Simulation summary

| crystal | symmetry | system | theory | magnetic moment [μB per atom] |
|---|---|---|---|---|
| (10-11) Rh4Co surface | R-3m | 4.6 Å thick layer | BEEF-vdW | 0.5 |
| (11-20) KVSe2 surface | P6_3/mmc | 3.5 Å thick layer | HSE12 | 0.5 |